DFT results

a-InGaZnO (In:Ga:Zn = 2:3:1), In atom (bonded to 4 O; 3.12 Å from the defect) at an O vacancy holding two H (charge +2; as one H on metal and a hydroxyl; the missing O was bonded to 1 In and 2 Ga; nearest metals Ga at 1.9 Å, In at 2.1 Å, Ga at 2.5 Å, In at 3.1 Å and Ga at 3.5 Å); LAK on r²SCAN geometries (remark: such values missed their lab check, which had only other elements; a learned potential made the glass); indium-115 quadrupolar coupling C_Q 192 MHz
amorphous ternary oxide containing indium and zinc in a mole ratio of 2 to 1, In atom (bonded to 6 O; 3.58 Å from the defect) at an O vacancy with one H 3.7 Å away (charge -1; as H on metal; the missing O was bonded to 1 In and 2 Zn; the metals nearest to the vacant site are Zn at 1.7 Å, In at 1.8 Å, Zn at 1.8 Å, Zn at 3.0 Å and In at 3.4 Å); r2SCAN meta-GGA (remark: such values missed their lab check, which had only other elements; a learned potential made the glass; it may ionize in a larger cell; metals trap two of the electrons, and in HSE06 such forms are almost never as stable as charge +1); indium-115 quadrupolar coupling C_Q -151 MHz; asymmetry parameter of the nuclear quadrupole interaction 0.40
amorphous ternary oxide containing indium and zinc in a mole ratio of 5 to 1, In atom (neighbours O at 2.15, 2.17, 2.21, 2.25 and 2.30 Å; H at 1.88 Å; nearest metal In at 3.07 Å; 1.88 Å from the defect) at an O vacancy holding one H (charge +1; as H on metal; the missing O was bonded to 3 In; nearest metals In at 1.9 Å, In at 2.0 Å, In at 2.1 Å, Zn at 3.5 Å and In at 3.5 Å); r2SCAN meta-GGA (remark: such values missed their lab check, which had only other elements; a learned potential made the glass); indium-115 quadrupolar coupling C_Q -137 MHz; asymmetry parameter of the nuclear quadrupole interaction 0.34
amorphous InGaZnO4, In atom (bonded to 5 O; 3.89 Å from the defect) at an O vacancy with one H 2.2 Å away (charge -1; as H on metal; the missing O was bonded to 1 In, 1 Ga and 1 Zn; the metals nearest to the vacant site are In at 1.6 Å, Ga at 1.7 Å, Zn at 2.5 Å, Zn at 2.7 Å and Ga at 3.7 Å); r2SCAN meta-GGA (remark: such values missed their lab check, which had only other elements; a learned potential made the glass; metals trap two of the electrons, and in HSE06 such forms are almost never as stable as charge +1); indium-115 quadrupolar coupling C_Q -162 MHz; asymmetry parameter of the nuclear quadrupole interaction 0.62
amorphous In-Ga-Zn oxide (In:Ga:Zn = 2:1:2), In atom (bonded to 6 O; 3.72 Å from the defect) at an O vacancy (charge 0; the missing O was bonded to 2 In and 1 Ga; nearest metals In at 1.5 Å, In at 2.0 Å, Ga at 2.1 Å, Ga at 3.2 Å and Zn at 3.4 Å); LAK on r²SCAN geometries (remark: such values missed their lab check, which had only other elements; a learned potential made the glass); indium-115 quadrupolar coupling C_Q -134 MHz
a-InGaZnO (In:Ga:Zn = 3:2:1), In atom (bonded to 6 O; 3.71 Å from the defect) at interstitial H (charge -1; as H on metal; nearest metals Ga at 1.6 Å, Ga at 2.9 Å, In at 3.0 Å, Zn at 3.5 Å and Ga at 3.5 Å); r2SCAN meta-GGA (remark: such values missed their lab check, which had only other elements; a learned potential made the glass; usually not the lowest form at this charge); indium-115 quadrupolar coupling C_Q 189 MHz; asymmetry parameter of the nuclear quadrupole interaction 0.13
amorphous ternary oxide containing indium and gallium in a mole ratio of 2 to 1, In atom (with a share of the trapped electrons; neighbours O at 2.09, 2.11, 2.14 and 2.45 Å; nearest metal In at 2.81 Å; 3.11 Å from the defect) at interstitial H (charge -1; as a hydroxyl; nearest metals Ga at 2.4 Å, In at 2.6 Å, Ga at 2.8 Å, In at 3.0 Å and In at 3.1 Å); HSE06 on r²SCAN geometries (remark: such values missed their lab check, which had only other elements; a learned potential made the glass; metals trap two of the electrons, and in HSE06 such forms are almost never as stable as charge +1); indium-115 quadrupolar coupling C_Q -211 MHz; asymmetry parameter of the nuclear quadrupole interaction 0.78
amorphous In2O3 (a-In2O3), In atom (bonded to 6 O; 3.50 Å from the defect) at an O vacancy (charge 0; the missing O was bonded to 3 In; nearest metals In at 1.8 Å, In at 2.0 Å, In at 2.6 Å, In at 3.5 Å and In at 3.8 Å); HSE06 on r²SCAN geometries (remark: such values missed their lab check, which had only other elements; a learned potential made the glass; the structure isn't a minimum in HSE06); indium-115 quadrupolar coupling C_Q -200 MHz
a-InGaZnO (In:Ga:Zn = 10:1:1), In atom (bonded to 6 O at 2.10 to 2.34 Å), defect-free, quenched sample 7; r²SCAN with semicore states (remark: such values missed their lab check, which had only other elements; a learned potential made the glass); indium-115 quadrupolar coupling C_Q 153 MHz
amorphous ternary oxide containing indium and gallium in a mole ratio of 3 to 1, In atom (bonded to 6 O; 3.71 Å from the defect) at an O vacancy (charge +2; the missing O was bonded to 2 In and 2 Ga; nearest metals Ga at 2.3 Å, In at 2.3 Å, Ga at 2.4 Å, In at 2.6 Å and Ga at 3.4 Å); r2SCAN meta-GGA (remark: such values missed their lab check, which had only other elements; a learned potential made the glass; includes a lasting rearrangement of the glass); indium-115 quadrupolar coupling C_Q -177 MHz; asymmetry parameter of the nuclear quadrupole interaction 0.89
amorphous In-Ga-Zn oxide (In:Ga:Zn = 4:1:1), In atom (bonded to 5 O; 3.98 Å from the defect) at an O vacancy holding one H (charge +1; as H on metal; the missing O was bonded to 3 In; nearest metals In at 2.1 Å, In at 2.2 Å, In at 2.2 Å, In at 3.0 Å and In at 3.5 Å); r2SCAN meta-GGA (remark: such values missed their lab check, which had only other elements; a learned potential made the glass; the sign means little, as η is near 1); indium-115 quadrupolar coupling C_Q 175 MHz; asymmetry parameter of the nuclear quadrupole interaction 0.98
a-InGaZnO (In:Ga:Zn = 2:1:3), In atom (bonded to 6 O at 2.11 to 2.29 Å), defect-free, quenched sample 5; LAK on r²SCAN geometries (remark: such values missed their lab check, which had only other elements; a learned potential made the glass); indium-115 quadrupolar coupling C_Q -170 MHz